tetragonal HfZrN₂ (110) surface (No. 123), slab thickness = 9.1 Å by WC (remark: doubtful: it includes the strain energy of another functional's geometry) → specific surface energy 1.71 J m⁻²
hexagonal GeO₂ (0001) surface, slab thickness = 9.5 Å by PBEsol → specific surface energy 0.65 J m⁻²
rhombohedral Ga₅PAs₄ (11-20) surface (No. 160), slab thickness = 6.0 Å by r2SCAN+D3(BJ)-ATM (remark: doubtful: it includes the strain energy of another functional's geometry) → specific surface energy 0.89 J m⁻²
hexagonal CoAgCu₂ (11-20) surface (No. 187), slab thickness = 7.8 Å by PBEsol → specific surface energy 1.51 J m⁻²
L21 VMn₂Al (110) surface, slab thickness = 4.1 Å by LDA (remark: doubtful: it includes the strain energy of another functional's geometry) → specific surface energy 2.94 J m⁻²
SiGeO4 (I41md), (110) surface, 8.6 Å film by r²SCAN → specific surface energy 1.22 J m⁻²
tetragonal CoNi₂Cu₂ (110) surface (No. 139), slab thickness = 3.5 Å by PET-OMat-S (machine-learned potential) → specific surface energy 2.02 J m⁻²
CsCl-type CsI (110) surface (No. 221), slab thickness = 6.4 Å by PBEsol → specific surface energy 0.13 J m⁻²
L10 CoPt (110) surface, slab thickness = 9.4 Å by MEAM (force field) → specific surface energy 2.38 J m⁻²
AuGaPAs (R3m), (11-20) surface, 5.8 Å film by PBE → specific surface energy 0.39 J m⁻²
zinc-blende AlN (110) surface, slab thickness = 7.7 Å by PBEsol → specific surface energy 2.45 J m⁻²
tetragonal RbKBrI (110) surface (No. 123), slab thickness = 14.1 Å by SCAN (remark: doubtful: it includes the strain energy of another functional's geometry) → specific surface energy 0.12 J m⁻²
ScGaO3 (C2/m), (001) surface, 5.9 Å film by LDA (remark: doubtful: it includes the strain energy of another functional's geometry) → specific surface energy 1.53 J m⁻²
rhombohedral PbSnSSe (11-20) surface (No. 160), slab thickness = 8.4 Å by PBEsol → specific surface energy 0.30 J m⁻²
Ta2Se (P4/nmm), (100) surface, 5.0 Å film by MACE-MPA-0 (machine-learned potential) → specific surface energy 1.64 J m⁻²
tetragonal CuAl₃ (110) surface (No. 123), slab thickness = 5.9 Å by PBE (remark: doubtful: it includes the strain energy of another functional's geometry) → specific surface energy 1.12 J m⁻²
tetragonal Ba₂SnO₄ (001) surface (No. 139), slab thickness = 20.2 Å by PBEsol (remark: doubtful: it includes the strain energy of another functional's geometry) → specific surface energy 0.55 J m⁻²
tetragonal Sc₄AlN₅ (110) surface (No. 87), slab thickness = 9.8 Å by PET-OMAD-S (machine-learned potential) → specific surface energy 2.15 J m⁻²
wolframite-type MnWO₄ (001) surface, slab thickness = 7.5 Å by MACE-MPA-0 (machine-learned potential) → specific surface energy 1.06 J m⁻²
Be2Co4GaGe (R-3m), (11-20) surface, 7.7 Å film by PET-OMat-S (machine-learned potential) → specific surface energy 1.97 J m⁻²
cubic PtNiSi (110) surface (No. 216), slab thickness = 7.7 Å by LDA (remark: doubtful: it includes the strain energy of another functional's geometry) → specific surface energy 2.07 J m⁻²
orthorhombic SrCu₂O₃ (100) surface (No. 65), slab thickness = 7.8 Å by SevenNet-0 (machine-learned potential) → specific surface energy 0.73 J m⁻²
face-centered cubic Cu (111) surface, slab thickness = 8.4 Å by EAM (force field) → specific surface energy 1.50 J m⁻²; vs measured: Cu (Fm-3m): mean surface energy 1.78 J/m²
monoclinic HfTiSi₂ (010) surface (No. 11), slab thickness = 3.7 Å by LDA → specific surface energy 2.26 J m⁻²
4H hexagonal Ag (0001) surface, slab thickness = 16.3 Å by MACE-MPA-0 (machine-learned potential) → specific surface energy 0.70 J m⁻²; vs measured: Ag (Fm-3m): mean surface energy 1.13 J/m² (solid-vapor)
monoclinic AlCu (100) surface (No. 12), slab thickness = 7.6 Å by LDA (remark: doubtful: it includes the strain energy of another functional's geometry) → specific surface energy 1.51 J m⁻²
InAl2BP4 (P3m1), (11-20) surface, 3.8 Å film by PET-MAD-S 1.6+D3(BJ) (machine-learned potential) → specific surface energy 0.56 J m⁻²
trigonal Hf₂CrN₃ (10-10) surface (No. 164), slab thickness = 11.0 Å by PBE → specific surface energy 2.47 J m⁻²
monoclinic TaNO (100) surface (No. 12), slab thickness = 6.2 Å by LDA (remark: doubtful: it includes the strain energy of another functional's geometry) → specific surface energy 0.97 J m⁻²
β-Mn₂V₂O₇ (010) surface, slab thickness = 8.5 Å by LDA → specific surface energy 0.93 J m⁻²
rhombohedral NaBiS₂ (11-20) surface (No. 166), slab thickness = 6.0 Å by r²SCAN (remark: doubtful: it includes the strain energy of another functional's geometry) → specific surface energy 0.72 J m⁻²
tetragonal Fe₂As (001) surface (No. 129), slab thickness = 17.3 Å by PBEsol → specific surface energy 1.04 J m⁻²